DFT results

Hf2NbAl(010) [Cmcm], 14.8 Å thick
functional: r2SCAN
mean density of states in a window of roughly ±0.2 eV centred on EF: 1.037 states/eV per atom

KCeS2 [R-3m], Ba substituting for Ce, 1 in 7
functional: r2SCAN
cell spin magnetic moment: 5.001 μB
largest local spin magnetic moment μ_spin: 0.845 μB

famatinite-type Cu3AsSe4, Cr dopant on an As site, 1 out of 4
functional: r2SCAN+rVV10
remark: doubtful: it includes the strain energy of another functional's geometry
substitution energy E_sub: -1.06 eV

PdSe6I2 [P-1], nanosheet, layer count 1
functional: HSE06+D3
electron affinity (EA): 4.13 eV

KCrO2 (potassium chromite) [P6_3/mmc], (11-20) surface plane, 4.6 Å thick
functional: r2SCAN+rVV10
remark: not the ground state
electron affinity (EA): 1.66 eV

VW3 [Fm-3m]
functional: MACE-MPA-0 (machine-learned potential)
formation energy per atom: -0.09 eV atom⁻¹

NbW3(110) [Fm-3m], 9.0 Å thick
functional: HSE06
mean density of states in a window of roughly ±0.2 eV centred on EF: 0.546 states/eV per atom

NbRh5Si [P4/mmm], neutral N interstitial, 28-atom cell
functional: r2SCAN
mean density of states in a window of roughly ±0.4 eV centred on EF: 0.650 states/eV per atom

Ti2MoAu [P4/mmm]
functional: MACE-MPA-0 (machine-learned potential)
lowest Γ-point phonon frequency excluding acoustic modes (imaginary reported as negative): 107.9 cm⁻¹

Ti3GaCN [P-3m1], neutral Ti vacancy (next to 6 N), 48-atom cell, from the pure elements
functional: r2SCAN
defect formation energy: 3.12 eV

spinel Mg2VO4, Cl dopant on an O site, Cl doping level: 6.25%
functional: r2SCAN
lattice parameter along the a axis: 8.456 Å
average nearest-neighbor distance at the doped site: 2.301 Å
atomic volume change ΔΩ/Ω0: 4.686 %

CuSbSe [Pmn21], (100) surface, 9.6 Å film
functional: vdW-DF-cx
theoretical bandgap energy: 0.00 eV